{"formula": "GeS3Cl", "sg": "R32", "xc": "r2SCAN+D4", "E_f [eV per atom]": -0.38}
{"formula": "NaLuTe2", "sg": "P-3m1", "xc": "r2SCAN", "E_f [eV per atom]": -1.49}
{"formula": "cubic K4Ca(CN2)3", "sg": "Im-3m", "xc": "HSE06", "E_f [eV per atom]": -0.55}
{"formula": "monoclinic Ca2La3H13", "sg": "C2/m", "xc": "r2SCAN", "E_f [eV per atom]": -0.69}